DFT results

| Compound | Case | Theory | Remark | Core-level Mo 3d binding-energy shift (relative to the mean line inside the monolayer MoS2 without the defect) [eV] |
|---|---|---|---|---|
| amorphous HfO2 on monolayer MoS2 | Mo atom (bonded to 5 S at 2.37 to 2.40 Å; 2.3 Å from the defect's centre; 3.0 Å into the monolayer MoS2 from the other interface) at an S vacancy (charge -2; spin moment 2 μB; 1.5 Å into the monolayer MoS2 from the interface) in a stack | PBEsol ΔSCF on HSE06+D3(BJ) geometries | atoms' shifts narrowly missed their lab check; one small model of the interface; the mean of any spin-split line | -1.30 |